DFT results

one-shot HSE06 on r2SCAN+rVV10 orbitals and geometries predicts that a polar o-phase (Pca21) ZrO₂ (111) film with 10 layers of metal ions and vacuum on both sides (polar axis along c, 4 H₂O adsorbed on each surface and 1 H⁺ transferred from the positive to the negative surface per 46 Å² cell) (remark: not checked against measurements; the bare film is only metastable) has a reaction energy ΔE_rxn for H₂O uptake (per cell, bare-film reference, negative if downhill) of -8.865 eV.
r2SCAN+rVV10 predicts that a free-standing HfO₂ slab (parent phase: non-polar orthorhombic Pbcn, orientation: (111), cation layers: 5) (indexing cell 4.9 Å × 5.7 Å × 5.2 Å, O-to-NH substitution density of 2 per 48 Å² per side) (remark: not checked against measurements; the bare film is only metastable; it may have no barrier to the lower form; only metastable) has an E(products) − E(reactants) per O replaced by NH when the bare slab reacts with NH₃ and liberates H₂O of 1.079 eV.
r2SCAN on r2SCAN+rVV10 geometries gives an unsupported 6-cation-layer Hf₀.₅Zr₀.₅O₂ (110) slab cleaved from the tetragonal P42/nmc phase (hkl for a 3.6 × 3.6 × 5.2 Å cell, Hf/Zr planes alternating, +2 O (peroxide) per face per 26 Å²) (remark: not checked against measurements; the bare film is only metastable; it may have no barrier to the lower form; only metastable) a surface peroxide formation energy E_f per extra O atom (bare slab reference, O₂ reservoir, negative if favorable) of -0.027 eV.